DFT results

formula, space group, system, theory, result, experiment
Ta4TiPt3, Cmmm, -, vdW-DF3-opt2, density of states within about 0.4 eV of the Fermi energy 0.812 states/eV per atom, -
Zr5RhZn4, P4/mmm, -, PET-OMat-S (machine-learned potential), lowest Γ-point phonon frequency excluding acoustic modes (imaginary reported as negative) 43.56 cm^-1, -
NaCdAs, F-43m, -, PET-OMAD-S (machine-learned potential), ΔHf -0.32 eV atom⁻¹, -
NaHS, Pmc21, -, HSE, median energy of optical transitions 8.719 eV, -
Sn4GeSi7, Cm, "neutral Sn vacancy (site 4 of 4), 36 atoms per supercell", r²SCAN, density of states within about 0.4 eV of the Fermi energy 0.100 states/eV per atom, -
RbIrTe2, R-3m, -, WC, harmonic mean of the directional hole effective masses 1.040 mₑ, -
aragonite CaCO3, Pnma, "(001) surface, 11.9 Å film", r²SCAN, surface formation energy 0.73 J/m2, "CaCO3 (R-3c): surface energy 0.23 J/m² (single crystal, solid-vapour)"
Ag8CuIn5, P3m1, -, PET-OMat-S (machine-learned potential), ΔHf 0.06 eV atom⁻¹, -